Calculated properties

At the r²SCAN level, a (0 1 0)-oriented Ge2Sb2SeTe4 surface in Cm (5.9 Å thin film) shows a ⟨dNN⟩ of 2.686 Å, a height difference between the highest and lowest nuclei in the film of 3.381 Å and a min. internuclear distance of 2.565 Å.
According to r²SCAN, a neutral W vacancy in WNi3 in I4/mmm (36-atom cell) has an average outward relaxation of the first-neighbor shell around the defect of -0.016 Å and a greatest distance moved by any host atom of 0.084 Å.